Computed values

When a Na dopant on an Al site (Na(Al)) in Al₇BN₈ in Cm, no. 8 (ordered-alloy cell, site 4b, N coordination number 4, mean interatomic distance to these N atoms 1.90 Å) is calculated with r2SCAN (remark: this charge state isn't settled), the r_min(Na–N), charge state q = -2 is 2.13 Å and the magnitude of the Na displacement from its lattice site for defect charge -2 is 0.09 Å.